{"formula": "PN2", "sg": "Pa-3", "xc": "DFT (PBE)", "calculated bandgap [eV]": 0.00}
{"formula": "Mg3Co4Ge4", "sg": "Immm", "xc": "r2SCAN meta-GGA", "cell volume per atom [Å3/atom]": 15.1}
{"formula": "Mn2C", "sg": "Pnnm, orthorhombic", "xc": "r2SCAN meta-GGA", "maximum local moment m_max [μB]": 2.55, "magnetisation μ0M [T]": 1.95, "absolute spin polarisation at the Fermi level [%]": 13, "energy advantage of parallel spin alignment over the best alternative arrangement [meV per magnetic atom]": 75}
{"formula": "UCo2P2", "sg": "I4/mmm, tetragonal", "xc": "r2SCAN meta-GGA", "formation energy from the elements [eV/atom]": -0.86}